Calculated properties

When the (110) facet of intermetallic ScCoPtGa in F-43m (6.5 Å thick) is calculated with GGA-PBEsol, the density of electronic states g(E) within roughly 0.2 eV on either side of the Fermi level is 0.788 states/eV per atom and the spin polarization near E<sub>F</sub> is -10.95 %. We ran HSE12s on vanadium incorporated on the Cd sublattice (site 3 of 3) in ordered Mg<sub>0.25</sub>Cd<sub>0.75</sub>Te in Pm (sublattice concentration 1/12) and found that its calculated largest E<sub>g</sub> near the Fermi energy is 1.738 eV, its calculated E<sub>LUMO</sub> − E<sub>HOMO</sub> is 1.738 eV, its total spin moment m<sub>s</sub> of the cell is 3 Bohr magnetons and its max. atomic spin moment m<sub>s</sub> is 2.664 Bohr magnetons. We ran HSE on intermetallic MgLa<sub>3</sub>Zn<sub>4</sub> in R-3m and found that its density of electronic states g(E) within roughly 0.2 eV on either side of the Fermi level is 0.649 states/eV per atom. We ran HSE on the (100) surface of In5GaP6 in C2 (12.3 Å film) and found that its VBM depth below vacuum is 5.6 eV.